Simulation summary

Formula, Space group, System, Functional, WF [eV]
YP, Fm-3m, "(001) surface, 16.8 Å film", PBE+SOC, 4.09